Computed values

With DFT-r2SCAN, we obtain for La2MgZn3Ge4 (P-4m2) a states at the Fermi level per eV per atom of its element (La 5d) of 0.62, a states at the Fermi level per eV per atom of its element (La 4f) of 0.15, a states at the Fermi level per eV per atom of its element (Zn 3d) of 0.009, a states at the Fermi level per eV per atom of its element (Ge 4s) of 0.036 and a states at the Fermi level per eV per atom of its element (Ge 4p) of 0.17.

Calculations on BiMn₂SnO₆ (P1) with r²SCAN+U shifted to the HSE06 gap yield a refractive index at 589 nm (at 47° from c) of 2.23, a refractive index at 589 nm (at 48° from c) of 2.45 and a refractive index at 589 nm (at 32° from a) of 2.51.

With DFT-r2SCAN, we obtain for CoNiAl2 (P4/mmm) a states at the Fermi level of 0.33 per eV per atom.

With DFT-r2SCAN, we obtain for Mg₅Ag₄Ga₄ (I4/m) a resistivity times mean free path along worst axis of 15.3 ×10⁻¹⁶ Ω m².

With DFT-r2SCAN, we obtain for Sc2RhSi2 (P4/mbm) an interband ε2 (3 eV) of 12 and an interband ε2 (5 eV) of 9.7.

Calculations on Dy₃Ga₅O₁₂ garnet with DFT-r2SCAN (remark: 4f levels left out) yield a computed band gap of 4.2 eV.

With r²SCAN+U, we obtain for MgMnV(PO₄)₂F₂ (P1̄) a bulk modulus of 106 GPa.

Calculations on C₃HAg₂N₃O₃ (C2/c) with r²SCAN + spin-orbit coupling yield a valence spin splitting of 0.00 meV, a valence spin splitting coefficient α of 0.00 eV Å, a conduction spin splitting of 0.00 meV and a conduction spin splitting coefficient α of 0.00 eV Å.

With r²SCAN+U, we obtain for MgZn₂Mn₃O₈ (P1) a gap slope with pressure of 4.2 meV/GPa, a computed gap slope with log volume of -0.59 eV, a log moment slope with log volume of 0.26 and a hydrostatic bulk modulus of 140 GPa.

With r²SCAN+rVV10, we obtain for NaLiPaCl₆ (P3̄1c) a mean Bader charge (Na) of 0.89 e, a mean Bader charge (Li) of 0.91 e, a mean Bader charge (Pa) of 2.51 e and a mean Bader charge (Cl) of -0.72 e.

With DFT-r2SCAN, we obtain for CoAu₂Zn₅ (I4/mmm) a formation energy of -0.1 eV per atom.

With r²SCAN+rVV10, we obtain for TlAgHgS2 (C2/m) a nearest neighbours (Hg–S) of 2.45 Å, a nearest neighbours (Ag–S) of 2.47 Å and a nearest neighbours (Tl–S) of 3.02 Å.

Calculations on La₂PSe (R3̄m) with r²SCAN+rVV10 yield an electrons per atom (filled shells, La 5d) of 2.0, an electrons per atom (filled shells, La 4f) of 0.2, a band centre from the Fermi level (filled shells, La 4f) of -2.42 eV, an electrons per atom (filled shells, P 3p) of 3.8, a band centre from the Fermi level (filled shells, P 3p) of -2.62 eV and an electrons per atom (filled shells, Se 4p) of 4.5.

Calculations on Cs₂PbAs₂S₆ (P3̄m1) with r²SCAN+rVV10 yield a volume of 29 Å³ per atom.

With r²SCAN shifted to the HSE06 gap, we obtain for Li₂TlRhF₆ (C2/c) an onset of direct absorption at 1 per μm of 4.44 eV, a computed onset above band gap of 0.28 eV, an onset of direct absorption at 10 per μm of 5.60 eV, a direct absorption at 589 nm of 0.00 per μm and an efficiency of an ideal solar cell 0.5 μm thick by direct absorption of 0.0 %.

Calculations on K₃AgCr₂O₈ (P3̄m1) with DFT-r2SCAN yield an energy above hull of 0.0 meV/atom, a cohesive energy of 4.42 eV/atom and a density of 3.44 g/cm³.

With r²SCAN + spin-orbit coupling, we obtain for C₁₀H₁₃NO₄ (P1̄) a valence spin splitting of 0.00 meV, a valence spin splitting coefficient α of 0.00 eV Å, a conduction spin splitting of 0.00 meV and a conduction spin splitting coefficient α of 0.00 eV Å.

Calculations on Na₂ZrOsO₆ (Fm3̄m) with DFT-r2SCAN yield a reflectance (450 nm) of 25 %, a reflectance (550 nm) of 15 %, a reflectance (633 nm) of 7 % and a reflectance (650 nm) of 6 %.

Calculations on La2PtCu3 (Fmmm) with DFT-r2SCAN yield a mean Bader basin volume (La) of 22.0 Å³, a mean Bader basin volume (Pt) of 27.1 Å³ and a mean Bader basin volume (Cu) of 18.5 Å³.

With DFT-r2SCAN, we obtain for HfVSn₄ (I4/mcm) a states at Fermi level with spin-orbit coupling of 0.41 per eV per atom.

With DFT-r2SCAN, we obtain for LiYHf₂N₄ (Cmcm) a volume of 12 Å³ per atom.

Calculations on Ca₄ZnSn₂ (R3̄m) with DFT-r2SCAN yield a nearest neighbours (Ca–Zn) of 3.23 Å and a nearest neighbours (Ca–Sn) of 3.25 Å.

With DFT-r2SCAN, we obtain for Ti₄RhBi₂ (I4/mcm) a mean Bader charge (Ti) of 1.12 e, a mean Bader charge (Rh) of -1.97 e and a mean Bader charge (Bi) of -1.25 e.

Calculations on Zr₄Co₃Ir (Pmmm) with DFT-r2SCAN yield a states at the Fermi level of 0.58 per eV per atom.

Calculations on Sr2LaCu2GaO7 (Ima2) with DFT-r2SCAN yield a mean spins with what they induce (Cu) of 0.63 μB.

Calculations on Y₅Ir₄Cu (P4/mmm) with DFT-r2SCAN yield a permittivity at 633 nm (ε1) of -9.3 and a permittivity at 633 nm (ε2) of 9.6.

Calculations on Rb₃TlPu₂O₉ (P3̄m1) with r²SCAN+U yield an electrons per atom (filled shells, Rb 4p) of 5.9, a band centre from the valence band top (filled shells, Rb 4p) of -9.71 eV, an electrons per atom (filled shells, Tl 6s) of 1.6, a band centre from the valence band top (filled shells, Tl 6s) of -3.39 eV, an electrons per atom (filled shells, Tl 6p) of 0.6 and a band centre from the valence band top (filled shells, Tl 6p) of -3.53 eV.

Calculations on AcReH9 (P63/mmc) with DFT-HSE06 yield a computed band gap of 0.0 eV.

With DFT-r2SCAN, we obtain for LuRu₃B₂ (P6/mmm) a colour CIELAB (L*) of 74, a colour CIELAB (a*) of 11, a colour CIELAB (b*) of 4 and a colour CIELAB (C*) of 11.

With r²SCAN+U, we obtain for Ca2CoF6 (P21/c) a mean spins with what they induce (Co) of 3 μB.

Calculations on Ba₂AgAl₇ (P4̄m2) with DFT-r2SCAN yield an electrons per atom (filled shells, Ba 5p) of 5.9, a band centre from the Fermi level (filled shells, Ba 5p) of -13.36 eV, an electrons per atom (filled shells, Ag 4d) of 9.8, a band centre from the Fermi level (filled shells, Ag 4d) of -5.12 eV, an electrons per atom (filled shells, Al 3p) of 2.4 and a band centre from the Fermi level (filled shells, Al 3p) of -2.63 eV.

With DFT-r2SCAN, we obtain for ordered AuIn₀.₅Ga₀.₅ (C2/m) a width of hyperbolic range of 0.00 eV and a mean interband ε2 from 800 to 2500 nm of 42.